a Ga vacancy near the interface of Al2O3 on GaN(0001) (0.8 Å into the GaN from interface 1, the Ga face, (0001), of GaN against Al2O3, at a site bonded to 3 N + 1 O) was studied in HSE (remark: one site in one model; a metastable level; the defect moves or rebonds away from this site; includes a wider rearrangement of the stack; not converged with the cell's size; this method missed its lab check), where its transition level above valence band of GaN (+2/+1) equals 1.95 eV, its transition level below conduction band of GaN (+2/+1) equals 1.26 eV, its transition level above valence band of amorphous Al2O3 (+2/+1) equals 2.37 eV, its transition level below conduction band of amorphous Al2O3 (+2/+1) equals 3.07 eV and its transition level above valence band of GaN (+2/-1) equals 1.67 eV.
interstitial H near the interface of Si3N4 on the polar faces of GaN (1.8 Å into the amorphous Si3N4 from interface 2, the N face, (000-1), of GaN against Si3N4, bonded to 1 N at charge +1, bonded to 1 Si at charge -1) was studied in HISS (remark: one site in one model; one charge is only metastable; the H stays a proton, with its electrons on the stack's own atoms; the same calculation in HSE06 missed its lab check), where its transition level above valence band of GaN (+1/0) equals 4.29 eV.
Within r²SCAN, a Ga dangling bond (backed by three N) with added O near the interface of SiO2 on the polar faces of GaN (d = 0.6 Å into GaN, interface 1: Ga-polar GaN(0001)/SiO2) (remark: one site in one model; a lower structure may be missing; the passivant also bonds to other atoms; a nearby site is lower; a lower state of another sort isn't counted; the same calculation in HSE06 missed its lab check) is found to have a transition level above valence band of GaN (+1/-1) of 0.33 eV.
interstitial H near the interface of pseudomorphic Al0.25Ga0.75N on GaN(0001) (5.0 Å into the Al0.25Ga0.75N from interface 1, the Ga face, (0001), of GaN against Al0.25Ga0.75N, bonded to 1 N at charge +1, bonded to 1 Al + 2 Ga at charge -1) was studied in r²SCAN (remark: one site in one model; a metastable level in HSE06; the same calculation in HSE06 missed its lab check), where its transition level above valence band of GaN (0/-1) equals 1.45 eV.
an N dangling bond (backed by three Ga) near the interface of Al2SiO5 on GaN(0001) (1.2 Å into the GaN from interface 2, the N face, (000-1), of GaN against Al2SiO5) was studied in TASK (remark: one site in one model; the same calculation in HSE06 failed its lab check on Si and SiC), where its transition level above valence band of GaN (0/-1) equals 0.84 eV.